Computed values

Ta2NbMo3 in R-3m by PBEsol+DMFT -> largest lasting moment of a d shell in the paramagnet 0.043 μB, largest instantaneous moment of a d shell 1.753 μB, mass enhancement of the quasiparticles 1.065
FeCoGaGe in P4/nmm, 1 + 1 superlattice by PBEsol+DMFT -> largest lasting moment of a d shell in the paramagnet 0.197 μB, largest instantaneous moment of a d shell 1.682 μB, mass enhancement of the quasiparticles 1.434
CoMoAs2 in P63/mmc by PBEsol+DMFT -> largest lasting moment of a d shell in the paramagnet 0.107 μB, largest instantaneous moment of a d shell 1.758 μB, mass enhancement of the quasiparticles 1.214
BaNiSn in C2/m by PBEsol+DMFT -> largest lasting moment of a d shell in the paramagnet 0.063 μB, largest instantaneous moment of a d shell 0.945 μB, mass enhancement of the quasiparticles 1.203